Computed values

formula  system  functional  remark  result
amorphous multicomponent oxide with In, Ga and Zn cations in a mole ratio of 2:2:1  O atom (bonded to 2 In and 1 Ga; 2.64 Å from the defect) at interstitial H (charge +1; as a hydroxyl; nearest metals Ga at 2.3 Å, Zn at 2.6 Å, Ga at 2.9 Å, In at 3.1 Å and Ga at 3.2 Å)  HSE06 on r2SCAN geometries  such values missed their lab check; a learned potential made the glass; includes a lasting rearrangement of the glass  ¹⁷O QCC (C_Q) 4.01 MHz
Ga-Zn-O in the amorphous phase (Ga:Zn at. ratio 1:2)  O atom (bonded to 1 Ga and 3 Zn; 3.09 Å from the defect) at interstitial H (charge +1; as a hydroxyl; nearest metals Zn at 2.5 Å, Zn at 2.5 Å, Zn at 2.7 Å, Zn at 2.9 Å and Zn at 3.2 Å)  LAK on r2SCAN geometries  such values missed their lab check; a learned potential made the glass; includes a lasting rearrangement of the glass  ¹⁷O QCC (C_Q) 1.96 MHz
In-Zn-O in the amorphous phase (In:Zn at. ratio 1:3)  O atom (bonded to 2 In and 2 Zn at 1.95 to 2.15 Å), defect-free, melt-quenched sample 3  r2SCAN with semicore states  such values missed their lab check; a learned potential made the glass; the sign means little, as η is near 1  ¹⁷O QCC (C_Q) 2.73 MHz
amorphous InGaZnO4 quenched at 270 K/ps  O atom (bonded to 3 In and 1 Zn at 1.99 to 2.37 Å), defect-free, melt-quenched sample 3  r2SCAN meta-GGA  such values missed their lab check; a learned potential made the glass  ¹⁷O QCC (C_Q) -2.46 MHz; quadrupolar asymmetry parameter η_Q 0.46